{"formula": "corundum-type gallium oxide(0001) slab", "case": "4.5 Å film", "xc": "PBEsol", "ionization energy [eV]": 6.21}
{"formula": "Ca2GaP3Pt7", "sg": "F222, orthorhombic", "case": "sulfur atom occupying a phosphorus lattice site (S_P) (4-fold site), 1 in 12", "xc": "HSE06", "energy of substitution [eV]": 0.14}
{"formula": "HfPd2Au6", "sg": "C2/m", "xc": "r²SCAN", "electronic density of states near the Fermi level (within about 0.2 eV) [states/eV per atom]": 0.337}
{"formula": "B2Co5Fe", "sg": "P2_1, monoclinic", "xc": "PBEsol", "electronic density of states near the Fermi level (within about 0.4 eV) [states/eV per atom]": 1.005, "spin polarization ratio near the Fermi energy [%]": -45.21, "highest spin magnetic moment among all atomic sites [μ_B]": 2.058, "mixing energy relative to Fe3B and Co3B in the Pnma structure [meV/atom]": -5.153}
{"formula": "Y2AlN3", "sg": "C2/m", "xc": "HSE06", "G_Hill [GPa]": 92.05, "Hill Young's modulus EH [GPa]": 230.8, "Poisson's ratio (Hill)": 0.254, "longitudinal acoustic velocity (polycrystalline average) [km/s]": 7.198, "transverse elastic wave velocity in the polycrystal [km/s]": 4.136, "Debye temperature from elastic wave velocities [K]": 586.3}
{"formula": "Mg5Y6Bi", "sg": "Immm", "case": "neutral Y vacancy (next to 1 Bi, 7 Mg and 6 Y), 24-atom cell", "xc": "HSE03", "electronic density of states near the Fermi level (within about 0.4 eV) [states/eV per atom]": 0.769}
{"formula": "S5SeSn3", "sg": "P31m, trigonal", "xc": "HSE06+D3", "mean atomic volume [Å3/atom]": 24.0}
{"formula": "S2Se2SnV", "sg": "P2/m, monoclinic", "case": "two-dimensional structure, 1 layer", "xc": "PBEsol+SOC", "net spin moment [μB/atom]": 0.16}